At the DD-RSH-CAM level, Ga(Sn) in monoclinic Ga4SnS7 (Pc) (remark: further charges may be stable) shows a transition level ε(+/-) measured from the VBM of 1.91 eV and a transition level ε(+/-) measured down from the CBM of 1.87 eV.
According to r2SCAN, the (011) surface plane of orthorhombic Ag3Sn (Imm2) (top layer Sn, then Ag) has a WF of 4.37 eV.
According to r2SCAN, the (101) surface of alpha-TeO2 (P41212) (ending in Te over O) has an outward shift δz of outer Te atoms with respect to mid-slab of -0.17 Å.
At the HSE06 level, Cr(Nb) in triclinic Bi7Nb3O18 (P1) (at (0.83, 0.64, 0.79), Wyckoff 1a) shows a transition level ε(+/0) measured from the VBM of 0.48 eV, a donor ionization energy (+/0) of 2.77 eV, an acceptor ionization energy (0/-) of 0.99 eV, a transition level ε(0/-) measured down from the CBM of 2.27 eV, a transition level ε(-/2-) measured from the VBM of 1.30 eV and a transition level ε(-/2-) measured down from the CBM of 1.95 eV.
At the HSE06 level, zinc diffusing interstitially in 4H-SiC (q=+2) shows a 2D migration barrier in the (0 0 1) plane of 1.35 eV.
According to r²SCAN+rVV10, the (10-10) surface plane of wurtzite CuI (P63mc) (top layer CuI, then CuI) has a surface energy σ of 0.26 J/m².
At the HSE06 level, the O(i)–Sn(Ga) center in monoclinic Ga2O3 (remark: Sn_Ga–O_i(+1) is lower with its parts further apart) shows a metastable transition level ε(+/0) measured from the VBM of 2.82 eV and a metastable donor ionization energy (+/0) of 1.37 eV.
At the r²SCAN+rVV10 level, As2Te3 (P21/m) shows a 1L electron affinity of 4.21 eV, an out-of-plane distance between a layer's outermost nuclei of 7.12 Å, a d_interlayer (bulk) of 10.06 Å and a nearest atom-pair distance across the interlayer gap of 3.87 Å.
According to r²SCAN+rVV10 with HSE06 band edges, Sb(Ge) in chalcopyrite CdGeAs2 (at the chemical potential limit most favorable to the defect) has a defect formation energy E^f for a mid-gap Fermi level of 0.58 eV.
At the r2SCAN level, the (100) surface of MgCu2 (Fd-3m) (ending in half a plane of Mg over 2 Cu) shows a WF of 3.92 eV.
According to r2SCAN, the (010) surface plane of gamma-CuMoO4 (top layer O, then O, Cu, MoO and O) has a surface energy σ of 0.48 J/m².
At the r2SCAN level, the (100) surface plane of orthorhombic MgNi2Sn2 (Pmmn) (top layer MgNi2Sn2, then MgNi2Sn2) shows a surface energy σ of 1.12 J/m².